Calculated properties

Calculations on the singly negative NV centre with back-site carbon in zinc-blende SiC with PBE (216 sites) yield a D of 965.5 MHz, a rhombic zero-field splitting parameter E of 201 MHz and an isotropic ¹³C hyperfine coupling constant A$_{iso}$ at C1 of 51.7 MHz.